## ordered Cd0.1Zn0.9 [Amm2, #38], biaxially strained by -0.75% in the (001) plane
r2SCAN meta-GGA results
remark: doubtful: the k-mesh, or the interpolation on it, may be too coarse
DOS within ~0.2 eV of EF: 0.211 states/eV per atom

## CsI [Pm-3m, #221], in the TlI lattice
GW (G0W0 from PBE) results
theoretical bandgap energy: 5.59 eV
observed: unstrained CsI (B2 (CsCl-type), Pm-3m): band gap = 6.3 eV

## zinc-blende TiC
DFT (PBE) results
E − E_rocksalt: 676.5 meV atom⁻¹

## Zr2CrB2 [P4/mbm], +1% biaxial strain in the (001) plane
PET-OMat-S (machine-learned potential) results
remark: not the ground state
cell volume per atom: 13.3 Å³/atom